LC-ωPBE-D3(BJ)/SMD//B3LYP-D4 predicts that HCl-assisted H2O2 oxidation of the Si–H bond in SiH2(SiH3)-H in water (Si cluster model) (microsolvated by 3 additional waters, 1 M etchant with its components preassociated, oxidation in a single step) (remark: this method missed its lab check) has a Gibbs energy of the reactant complex relative to the separated reactants (25 °C) of 29.2 kJ/mol, a Gibbs energy of the transition state relative to the separated reactants (Si-O forms, H-O forms, Si-H breaks, O-O breaks and H transfer, 25 °C) of 166.5 kJ/mol and a Gibbs energy of the product complex relative to the separated reactants (25 °C) of -404.5 kJ/mol.
ωB97M-V/SMD//B3LYP-D4 gives the aqueous oxidation of the Si-Si bond of SiH2-Si on an edge of a ten-atom cage cut from silicon and capped with H, as on a (100) face (a cluster model of silicon) by H2O2 with HF (3 further explicit waters, etchant at 1 mol/L, its parts already together, one-step oxidation) (remark: this method missed its lab check) a Gibbs energy of the reactant complex relative to the separated reactants (25 °C) of 27.1 kJ/mol, a Gibbs energy of the transition state relative to the separated reactants (2 Si-O bonds form, Si-Si breaks, O-O breaks and 4 H transfers, 25 °C) of 123.5 kJ/mol and a Gibbs energy of the product complex relative to the separated reactants (25 °C) of -443.6 kJ/mol.
ωB97M-V/SMD//B3LYP-D4 gives Si–N bond rupture upon HF attack on the silicon nitride model compound Si(OH)3-NH2 in aqueous media (with 1 more explicit water and 1 M etchant, adduct-forming associative path) (remark: this method missed its lab check) a Gibbs energy of the reactant complex relative to the separated reactants (25 °C) of 11.9 kJ/mol, a Gibbs energy of the first transition state relative to the separated reactants (Si-F forms, 25 °C) of 31.1 kJ/mol, a Gibbs energy of the intermediate relative to the separated reactants (adduct, 25 °C) of -53.2 kJ/mol, a Gibbs energy of the second transition state relative to the separated reactants (Si-N breaks, 25 °C) of -36.1 kJ/mol and a Gibbs energy of the product complex relative to the separated reactants (25 °C) of -48.4 kJ/mol.
LC-ωPBE-D3(BJ)/SMD//B3LYP-D4 predicts that the aqueous cleavage of the Si-C bond of SiF3-C(SiH3)3 (a cluster model of SiC or SiCO) by HF2⁻ (3 further explicit waters, etchant at 1 mol/L, associative path) (remark: this method missed its lab check) has a Gibbs energy of the reactant complex relative to the separated reactants (25 °C) of 35.1 kJ/mol, a Gibbs energy of the first intermediate relative to the separated reactants (adduct, 25 °C) of 5.2 kJ/mol, a Gibbs energy of the second transition state relative to the separated reactants (Si-F forms and H transfer, 25 °C) of 19.3 kJ/mol, a Gibbs energy of the second intermediate relative to the separated reactants (adduct, 25 °C) of 11.0 kJ/mol, a Gibbs energy of the third intermediate relative to the separated reactants (with the bond broken and a new group on the center, 25 °C) of 94.4 kJ/mol and a Gibbs energy of the product complex relative to the separated reactants (25 °C) of -104.0 kJ/mol.
ωB97M-V/C-PCM//B3LYP-D4 gives the aqueous cleavage of the Si-O bond of SiF3-OHf(OH)3 (a cluster model of a silicate of Hf) by HF (3 further explicit waters, etchant at 1 mol/L, associative path) (remark: this method missed its lab check; includes the metal's uptake of water; the metal may hold too few waters; forms with a further bridge, which can be much lower, were left out) a Gibbs energy of the reactant complex relative to the separated reactants (25 °C) of -72.5 kJ/mol, a Gibbs energy of the first transition state relative to the separated reactants (Si-F forms, 25 °C) of -60.9 kJ/mol, a Gibbs energy of the first intermediate relative to the separated reactants (adduct, 25 °C) of -80.6 kJ/mol, a Gibbs energy of the second transition state relative to the separated reactants (2 H transfers, 25 °C) of -43.0 kJ/mol, a Gibbs energy of the second intermediate relative to the separated reactants (adduct, 25 °C) of -57.5 kJ/mol and a Gibbs energy of the third transition state relative to the separated reactants (Si-O forms, 25 °C) of -49.6 kJ/mol.
LC-ωPBE-D3(BJ)/SMD//B3LYP-D4 predicts that the aqueous-phase reaction of F⁻ with Si(OH)3-SiF3 (Si cluster model) that breaks the Si-Si bond (explicit solvation by 3 further H2O, 1 mol dm⁻³ etchant, by an associative mechanism) (remark: this method missed its lab check) has a Gibbs energy of the reactant complex relative to the separated reactants (25 °C) of 8.5 kJ/mol, a Gibbs energy of the first transition state relative to the separated reactants (Si-F forms, 25 °C) of 32.9 kJ/mol, a Gibbs energy of the first intermediate relative to the separated reactants (adduct, 25 °C) of -3.8 kJ/mol, a Gibbs energy of the second transition state relative to the separated reactants (Si-Si breaks, 25 °C) of 26.9 kJ/mol, a Gibbs energy of the second intermediate relative to the separated reactants (with the bond broken and a new group on the center, 25 °C) of 2.1 kJ/mol and a Gibbs energy of the third transition state relative to the separated reactants (Si-O forms and H transfer, 25 °C) of -0.4 kJ/mol.
r2SCAN-D4/SMD//B3LYP-D4 predicts that Si-N bond breaking by 2 HF (aqueous, Si3N4 cluster model Si(NHSiH3)(OH)2-NHSiH3) (3 more waters included explicitly, 1 mol dm⁻³ etchant with its components already associated, proceeds associatively) (remark: this method missed its lab check) has a Gibbs energy of the reactant complex relative to the separated reactants (25 °C) of 11.8 kJ/mol, a Gibbs energy of the first transition state relative to the separated reactants (Si-F forms, 25 °C) of 46.2 kJ/mol, a Gibbs energy of the first intermediate relative to the separated reactants (adduct, 25 °C) of -12.0 kJ/mol, a Gibbs energy of the second intermediate relative to the separated reactants (adduct, 25 °C) of -9.6 kJ/mol, a Gibbs energy of the second transition state relative to the separated reactants (Si-N breaks, 25 °C) of -9.4 kJ/mol and a Gibbs energy of the product complex relative to the separated reactants (25 °C) of -50.6 kJ/mol.
LC-ωPBE-D3(BJ)/SMD//B3LYP-D4 predicts that the oxidation of the Si–H bond in Si(OH)3-H by H2SO5 in aqueous solution (multi-step oxidation pathway, 3 extra explicit waters, 1 mol L⁻¹ pre-associated etchant) (remark: this method missed its lab check) has a Gibbs energy of the reactant complex relative to the separated reactants (25 °C) of 16.8 kJ/mol, a Gibbs energy of the first transition state relative to the separated reactants (Si-O forms and 2 H transfers, 25 °C) of 53.2 kJ/mol, a Gibbs energy of the intermediate relative to the separated reactants (adduct, 25 °C) of 48.8 kJ/mol, a Gibbs energy of the second transition state relative to the separated reactants (H-O forms, Si-H breaks, O-O breaks and 2 H transfers, 25 °C) of 111.7 kJ/mol and a Gibbs energy of the product complex relative to the separated reactants (25 °C) of -450.0 kJ/mol.
r2SCAN-D4/SMD//B3LYP-D4 predicts that the aqueous cleavage of the Ge-Ge bond of GeH3-GeH3 (a cluster model of germanium) by HF2⁻ with NH4⁺ (3 further explicit waters, etchant at 1 mol/L, its parts already together, direct path with no adduct) (remark: this method missed its lab check) has a Gibbs energy of the reactant complex relative to the separated reactants (25 °C) of 33.1 kJ/mol, a Gibbs energy of the transition state relative to the separated reactants (Ge-F forms, Ge-Ge breaks and H transfer, 25 °C) of 143.7 kJ/mol and a Gibbs energy of the product complex relative to the separated reactants (25 °C) of 34.8 kJ/mol.
ωB97M-V/C-PCM//B3LYP-D4 predicts that the aqueous oxidation of the Ge-H bond of GeH2(GeH3)-H (a cluster model of germanium) by H2O2 with F⁻ (microsolvated by 3 additional waters, 1 M etchant with its components preassociated, oxidation in a single step) (remark: this method missed its lab check) has a Gibbs energy of the reactant complex relative to the separated reactants (25 °C) of 38.0 kJ/mol and a Gibbs energy of the product complex relative to the separated reactants (25 °C) of -321.8 kJ/mol.
ωB97M-V/SMD//B3LYP-D4 gives aqueous-phase scission of the tungsten–oxygen bond in WO2(OH)-OWO2OH (a molecular model for WO3) by H2SO4 (3 more waters included explicitly, 1 mol dm⁻³ etchant with its components already associated, metal first takes up the new ligand) (remark: this method missed its lab check; includes the metal's uptake of water; the metal may hold too few waters; forms with a further bridge, which can be much lower, were left out) a Gibbs energy of the reactant complex relative to the separated reactants (25 °C) of -28.1 kJ/mol, a Gibbs energy of the first transition state relative to the separated reactants (W-O forms, 25 °C) of -22.6 kJ/mol, a Gibbs energy of the first intermediate relative to the separated reactants (with the bond whole and a new group other than water on the metal, 25 °C) of -35.3 kJ/mol, a Gibbs energy of the second transition state relative to the separated reactants (W-O forms, 25 °C) of -22.1 kJ/mol, a Gibbs energy of the second intermediate relative to the separated reactants (with the bond whole and a new group other than water on the metal, 25 °C) of -47.4 kJ/mol and a Gibbs energy of the third transition state relative to the separated reactants (W-O breaks, 25 °C) of -11.0 kJ/mol.
r2SCAN-D4/SMD//B3LYP-D4 predicts that the aqueous cleavage of the Sn-O bond of Sn(OH)3-OSn(OH)3 (a cluster model of SnO2) by HF2⁻ (2 further explicit waters, etchant at 1 mol/L, a path on which the metal first binds the new group) (remark: this method missed its lab check; includes the metal's uptake of water; the metal may hold too few waters; forms with a further bridge, which can be much lower, were left out) has a Gibbs energy of the reactant complex relative to the separated reactants (25 °C) of -52.9 kJ/mol, a Gibbs energy of the first transition state relative to the separated reactants (Sn-F forms and H transfer, 25 °C) of -41.2 kJ/mol, a Gibbs energy of the first intermediate relative to the separated reactants (with the bond whole and a new group other than water on the metal, 25 °C) of -109.3 kJ/mol, a Gibbs energy of the second transition state relative to the separated reactants (Sn-F forms, 25 °C) of -93.9 kJ/mol, a Gibbs energy of the second intermediate relative to the separated reactants (with the bond whole and a new group other than water on the metal, 25 °C) of -158.4 kJ/mol and a Gibbs energy of the third transition state relative to the separated reactants (Sn-O breaks, 25 °C) of -101.5 kJ/mol.
LC-ωPBE-D3(BJ)/SMD//B3LYP-D4 gives the aqueous oxidation of the Si-Si bond of Si(NH2)3-SiH3 (a cluster model of silicon-rich nitride) by peracetic acid (3 further explicit waters, etchant at 1 mol/L, multistep oxidation) (remark: this method missed its lab check) a Gibbs energy of the reactant complex relative to the separated reactants (25 °C) of 12.5 kJ/mol, a Gibbs energy of the first transition state relative to the separated reactants (Si-O forms, 25 °C) of 33.5 kJ/mol, a Gibbs energy of the intermediate relative to the separated reactants (adduct, 25 °C) of -18.9 kJ/mol, a Gibbs energy of the second transition state relative to the separated reactants (2 Si-O bonds form, Si-Si breaks and O-O breaks, 25 °C) of 18.5 kJ/mol and a Gibbs energy of the product complex relative to the separated reactants (25 °C) of -601.8 kJ/mol.
ωB97M-V/SMD//B3LYP-D4 predicts that the aqueous cleavage of the Si-Si bond of SiF-Si at a corner of a ten-atom cage cut from silicon and capped with H, as on a (111) face (a cluster model of silicon) by HF with H3O⁺ (3 more waters included explicitly, 1 mol dm⁻³ etchant with its components already associated, proceeds associatively) (remark: this method missed its lab check) has a Gibbs energy of the reactant complex relative to the separated reactants (25 °C) of 31.1 kJ/mol, a Gibbs energy of the first transition state relative to the separated reactants (Si-F forms and H transfer, 25 °C) of 78.8 kJ/mol, a Gibbs energy of the intermediate relative to the separated reactants (adduct, 25 °C) of 75.4 kJ/mol, a Gibbs energy of the second transition state relative to the separated reactants (Si-Si breaks and H transfer, 25 °C) of 120.7 kJ/mol and a Gibbs energy of the product complex relative to the separated reactants (25 °C) of -61.8 kJ/mol.
r2SCAN-D4/SMD//B3LYP-D4 predicts that the reaction in which HO2⁻ in water oxidizes the silicon–silicon bond of the Si model cluster Si(SiH3)F2-SiH3 (4 additional explicit water molecules, 1 M etchant, stepwise oxidation) (remark: this method missed its lab check) has a Gibbs energy of the reactant complex relative to the separated reactants (25 °C) of 18.4 kJ/mol, a Gibbs energy of the intermediate relative to the separated reactants (adduct, 25 °C) of -46.4 kJ/mol, a Gibbs energy of the second transition state relative to the separated reactants (Si-O forms, Si-Si breaks, O-O breaks and H transfer, 25 °C) of -48.3 kJ/mol and a Gibbs energy of the product complex relative to the separated reactants (25 °C) of -579.6 kJ/mol.
LC-ωPBE-D3(BJ)/SMD//B3LYP-D4 gives neutral In–As bond hydrolysis in In(OH)2(H2O)–AsH2 (InAs cluster model) in water (hydrolytic cleavage in neat water with 6 additional explicit waters) (remark: this method missed its lab check; includes the metal's uptake of water; the metal may hold too few waters) a Gibbs energy of the reactant complex relative to the separated reactants (25 °C) of -18.7 kJ/mol, a Gibbs energy of the first transition state relative to the separated reactants (2 H transfers, 25 °C) of 66.1 kJ/mol, a Gibbs energy of the intermediate relative to the separated reactants (with the bond whole and no new group other than water on the metal, 25 °C) of 8.0 kJ/mol, a Gibbs energy of the second transition state relative to the separated reactants (In-As breaks, 25 °C) of 22.3 kJ/mol and a Gibbs energy of the product complex relative to the separated reactants (25 °C) of 22.8 kJ/mol.
PBE0-D3(BJ)/SMD//B3LYP-D4 predicts that the aqueous oxidation of the Si-Sb bond of SiH2(OH)-SbH2 (a cluster model of antimony-doped silicon) by peracetic acid with HF (microsolvated by 3 additional waters, 1 M etchant with its components preassociated, oxidation in a single step) (remark: this method missed its lab check) has a Gibbs energy of the reactant complex relative to the separated reactants (25 °C) of 12.8 kJ/mol, a Gibbs energy of the transition state relative to the separated reactants (Si-O forms, Sb-O forms, Si-Sb breaks, O-O breaks and 5 H transfers, 25 °C) of 67.6 kJ/mol and a Gibbs energy of the product complex relative to the separated reactants (25 °C) of -415.2 kJ/mol.
LC-ωPBE-D3(BJ)/SMD//B3LYP-D4 gives Si–O bond breaking by OH⁻ in aqueous solution for Si(CH2OH)(OH)2–OSiH3, a cluster model of a low-k dielectric film or silane monolayer (explicit solvation by 3 further H2O, 1 mol dm⁻³ etchant, by an associative mechanism) (remark: this method missed its lab check) a Gibbs energy of the reactant complex relative to the separated reactants (25 °C) of -13.8 kJ/mol, a Gibbs energy of the first transition state relative to the separated reactants (Si-O forms and H transfer, 25 °C) of 38.2 kJ/mol, a Gibbs energy of the intermediate relative to the separated reactants (adduct, 25 °C) of 6.0 kJ/mol, a Gibbs energy of the second transition state relative to the separated reactants (Si-O breaks, 25 °C) of 30.1 kJ/mol and a Gibbs energy of the product complex relative to the separated reactants (25 °C) of -5.0 kJ/mol.
ωB97M-V/C-PCM//B3LYP-D4 predicts that the aqueous cleavage of the B-O bond of B(OH)F-OSi(OH)3 (a cluster model of borosilicate glass) by HF (3 further explicit waters, etchant at 1 mol/L, associative path) (remark: this method missed its lab check) has a Gibbs energy of the reactant complex relative to the separated reactants (25 °C) of 16.3 kJ/mol and a Gibbs energy of the product complex relative to the separated reactants (25 °C) of -4.9 kJ/mol.
ωB97M-V/SMD//B3LYP-D4 predicts that neutral Si–N hydrolysis of Si(NH2)2(OH)-NHSiH3 (Si3N4 cluster model) in water (with 1 more explicit water, in pure H2O, adduct-forming associative path) (remark: this method missed its lab check) has a Gibbs energy of the reactant complex relative to the separated reactants (25 °C) of 13.2 kJ/mol, a Gibbs energy of the first transition state relative to the separated reactants (Si-O forms and 2 H transfers, 25 °C) of 74.0 kJ/mol, a Gibbs energy of the first intermediate relative to the separated reactants (adduct, 25 °C) of -5.7 kJ/mol, a Gibbs energy of the second intermediate relative to the separated reactants (adduct, 25 °C) of 47.8 kJ/mol, a Gibbs energy of the third intermediate relative to the separated reactants (adduct, 25 °C) of 33.1 kJ/mol and a Gibbs energy of the fourth transition state relative to the separated reactants (Si-N breaks, 25 °C) of 35.1 kJ/mol.
LC-ωPBE-D3(BJ)/SMD//B3LYP-D4 predicts that neutral Al–N bond hydrolysis in Al(OH)2(H2O)–NH2 (AlN cluster model) in water (hydrolytic cleavage in neat water with 3 additional explicit waters) (remark: this method missed its lab check; includes the metal's uptake of water; the metal may hold too few waters) has a Gibbs energy of the reactant complex relative to the separated reactants (25 °C) of 9.8 kJ/mol, a Gibbs energy of the transition state relative to the separated reactants (Al-N breaks, 25 °C) of 38.8 kJ/mol and a Gibbs energy of the product complex relative to the separated reactants (25 °C) of -5.9 kJ/mol.
ωB97M-V/C-PCM//B3LYP-D4 predicts that the aqueous cleavage of the Zn-O bond of Zn(OH)(H2O)2-OSn(OH)3 (a cluster model of an oxide of In, Ga, Zn or Sn, such as IGZO or ITO) by HF with H3O⁺ (3 more waters included explicitly, 1 mol dm⁻³ etchant with its components already associated, metal first takes up the new ligand) (remark: this method missed its lab check; includes the metal's uptake of water; the metal may hold too few waters; forms with a further bridge, which can be much lower, were left out) has a Gibbs energy of the reactant complex relative to the separated reactants (25 °C) of -181.9 kJ/mol, a Gibbs energy of the first transition state relative to the separated reactants (Zn-F forms, 25 °C) of -165.0 kJ/mol, a Gibbs energy of the first intermediate relative to the separated reactants (with the bond whole and a new group other than water on the metal, 25 °C) of -190.7 kJ/mol, a Gibbs energy of the second transition state relative to the separated reactants (H transfer, 25 °C) of -136.3 kJ/mol, a Gibbs energy of the second intermediate relative to the separated reactants (with the bond whole and a new group other than water on the metal, 25 °C) of -154.4 kJ/mol and a Gibbs energy of the third transition state relative to the separated reactants (Zn-O breaks, 25 °C) of -153.1 kJ/mol.
r2SCAN-D4/SMD//B3LYP-D4 gives aqueous-phase scission of the silicon–germanium bond in SiH2(GeH3)-GeH3 (a molecular model for SiGe) by HF (explicit solvation by 2 further H2O, 1 mol dm⁻³ etchant, by an associative mechanism) (remark: this method missed its lab check) a Gibbs energy of the reactant complex relative to the separated reactants (25 °C) of 27.3 kJ/mol, a Gibbs energy of the first transition state relative to the separated reactants (Si-F forms and 2 H transfers, 25 °C) of 100.3 kJ/mol, a Gibbs energy of the intermediate relative to the separated reactants (adduct, 25 °C) of 93.9 kJ/mol, a Gibbs energy of the second transition state relative to the separated reactants (Si-Ge breaks and H transfer, 25 °C) of 100.2 kJ/mol and a Gibbs energy of the product complex relative to the separated reactants (25 °C) of -26.1 kJ/mol.
PBE0-D3(BJ)/SMD//B3LYP-D4 gives Si–N bond cleavage by aqueous HF2⁻ in the silicon nitride cluster model Si(NH2)2(OH)-NHSiH3 (with 1 more explicit water and 1 M etchant, adduct-forming associative path) (remark: this method missed its lab check; with so few waters the separated reactants lie too high, so the etchant seems too reactive) a Gibbs energy of the reactant complex relative to the separated reactants (25 °C) of 10.5 kJ/mol, a Gibbs energy of the first transition state relative to the separated reactants (Si-F forms, 25 °C) of 56.4 kJ/mol, a Gibbs energy of the first intermediate relative to the separated reactants (adduct, 25 °C) of -11.6 kJ/mol, a Gibbs energy of the second transition state relative to the separated reactants (H transfer, 25 °C) of 51.7 kJ/mol, a Gibbs energy of the second intermediate relative to the separated reactants (adduct, 25 °C) of 52.7 kJ/mol and a Gibbs energy of the third transition state relative to the separated reactants (H transfer, 25 °C) of 52.6 kJ/mol.